Computed values

cadmium cyanamide (space group No. 166), +1% biaxial (0001) strain at constant perpendicular cell length by DFT (PBEsol) => calculated band gap 2.27 eV
Ag4 Au1 Cu1 (space group No. 12) by EAM (force field) => lowest optical phonon frequency at Γ (imaginary shown as negative) 63.73 1/cm
Nb2 O8 Pb3 (space group No. 166) by r2SCAN+rVV10 => atomic volume 15.9 Å^3/atom
iridium diarsenide (space group No. 14), cell parameters taken from CoAs2 by vdW-DF-cx => calculated band gap 1.05 eV; vs measured: unstrained IrAs2 (P21/c): optical gap = 1.0 eV (298 K, approximate)
La2C (space group P-3m1) by LDA+SOC => electronic DOS in a window of about ±0.2 eV centered on the Fermi energy 0.772 states/eV per atom, Fermi velocity averaged over the Fermi surface 3.393 10⁵ m/s
Al3 As6 Ga2 In1 (space group No. 156), (0001)-plane biaxial strain: +4.5% by DFT (PBEsol) => lowest optical phonon frequency at Γ (imaginary shown as negative) 34.00 1/cm
Ba1 N2 Sn1 (space group No. 129) by hybrid DFT (HSE06) => atomic volume 17.7 Å^3/atom
Cu1 Ni2 Pd1 Sc4 (space group No. 166), [0001], [1-100] shear strain component = +4.5% by DFT (r2SCAN) => mean NN distance 2.749 Å, distance from copper to the closest atom in its first coordination shell 2.750 Å, maximum first-shell bond length around copper 2.800 Å
Ca1 Ir2 Zr2 (space group No. 139) by HISS => calculated band gap 0.00 eV
Li2 Na1 P2 Y1 (space group No. 164) by vdW-DF-C09 => formation energy per atom -0.97 eV/atom
ordered Mg0.6Zn0.4O (space group No. 139), pressurized to 12 GPa by DFT (r2SCAN) => atomic volume 8.9 Å^3/atom
Ge1 Hf2 S4 Se2 (space group No. 8) by DFT-LDA => atomic volume 21.8 Å^3/atom